C4HfMoTi2 [C2/m, no. 12] by r²SCAN+SOC => DOS within ~0.2 eV of E_F 0.318 states/eV per atom
SSe3Zn4(010) slab [Cm, no. 8], slab thickness = 7.9 Å by HSE => computed smallest direct gap 3.051 eV
marcasite-type osmium ditelluride(100) slab, slab thickness = 10.5 Å by MS-PBEl (remark: doubtful) => electron work function 4.53 eV
MgAg8Sn2 [C2/m], (110) surface, 11.8 Å film by r²SCAN+rVV10 => electron work function 4.30 eV
As3Ga3InP [R3m, no. 160], neutral arsenic on the phosphorus site, 32 atoms/cell by AK13 => computed width of the largest electronic gap close to E_F 0.925 eV, computed ε(lowest unoccupied) − ε(highest occupied) 0.925 eV
La3PtTe2(100) slab [I4/mmm, no. 139], slab thickness = 6.7 Å by HSE => electron work function 2.93 eV
Ga2Se4Te [C2/m, no. 12] by HSE06+D3(BJ) => bulk modulus B_0 28 GPa
Mg3CuAl3Ge2 [P31m], neutral Ge-on-Mg antisite, 27-atom cell, from the pure elements by HSE (remark: doubtful: it includes the strain energy of another functional's geometry) => energy of formation 1.13 eV
BSF [P21/m], neutral B vacancy, 24-atom cell by r²SCAN+D3(BJ) => computed width of the largest electronic gap close to E_F 1.952 eV, computed ε(lowest unoccupied) − ε(highest occupied) 0.201 eV
AsNiZn [P4/nmm, no. 129], neutral zinc on the nickel site, 24 atoms/cell by r²SCAN+rVV10 => DOS within ~0.4 eV of E_F 0.345 states/eV per atom
HfNb2S8Ta, nitrogen at the sulfur position (next to 2 Nb and 1 Ta) in a sheet, site fraction 1/24 by r²SCAN => substitution energy E_sub 0.45 eV
Al11FeLa [P-1, no. 2], neutral lanthanum on the aluminum site (next to 8 Al and 1 Fe), 26 atoms/cell by HISS => DOS within ~0.4 eV of E_F 0.357 states/eV per atom
pyrite-type tin dioxide [Pa-3, no. 205], tellurium at the tin position, site fraction 1/8 by HSE => substitution energy E_sub 3.19 eV
AgLaY4 [P4/mmm, no. 123], cadmium at the silver position, site fraction 1/4 by GGA-PBEsol => DOS within ~0.4 eV of E_F 1.413 states/eV per atom
MoO4Zr [Cmmm, no. 65], neutral molybdenum vacancy, 24-atom supercell, referenced to the pure elements by OFR2 (remark: doubtful: it includes the strain energy of another functional's geometry) => energy of formation 1.60 eV
Co3Pt4W2 [C2/m, no. 12] by HSE (remark: doubtful: the cell isn't fully relaxed) => computed band gap 0.00 eV
Co2Ga5Sr(100) slab [Immm, no. 71], slab thickness = 9.9 Å by GGA-PBEsol => γ_surf 1.30 J m-2
AlPd2(101) slab [I4/mmm, no. 139], slab thickness = 14.1 Å by HSE => electron work function 4.30 eV
Nb2WMoSe8 [P-6m2], neutral W-on-Nb antisite, 36-atom cell by r²SCAN+D3(BJ) => mean outward relaxation of the nearest neighbours around the defect -0.043 Å, greatest distance moved by any host atom 0.044 Å
LaSn, (001) film, about 13 Å thick by r²SCAN => computed band gap 0.00 eV
Al2Rh2Sr [P4/nmm, no. 129] by PET-OMat-S (machine-learned potential) => bulk modulus B_0 88 GPa
Mg2SiO4 [P-3m1], Ga substituting for Si, 1 in 6 by WC (remark: doubtful: it includes the strain energy of another functional's geometry) => substitution energy E_sub 5.45 eV
Ta4Mn5NbNi2 [C2/m] by PET-OMat-S (machine-learned potential) => formation energy from the elements -0.18 eV/atom
NbWMo2Si8 [I4/mmm], neutral W-on-Mo antisite, 24-atom cell, from the pure elements by r²SCAN => energy of formation 0.44 eV
WAg [Cmme], (100) surface, 9.4 Å film by r²SCAN+SOC => electron work function 4.03 eV
La2PdSi3 [P6/mmm, no. 191] by HSEsol => DOS within ~0.4 eV of E_F 0.350 states/eV per atom
MoCo3Si5 [P3m1], (11-20) surface, 5.7 Å film by DFT-LDA => electron work function 4.96 eV
Ge4Si3Sn [Pm, no. 6], phosphorus at the germanium position (site 6 of 8), site fraction 1/16 by GAM => computed ε(lowest unoccupied) − ε(highest occupied) 0.000 eV
HgSSn(11-20) slab [P3m1, no. 156], slab thickness = 9.9 Å by DFT-LDA (remark: doubtful: it includes the strain energy of another functional's geometry) => γ_surf 0.24 J m-2
CsRbHgSn [Amm2], neutral Hg vacancy, 32-atom cell, from the pure elements by HSE (remark: doubtful: it includes the strain energy of another functional's geometry) => energy of formation 1.37 eV
Mo10W [C2/m, no. 12] by r²SCAN => volume 15.7 Å³ per atom
PbSnTeS [Pmmm] by GGA-PBEsol => bulk modulus B_0 52 GPa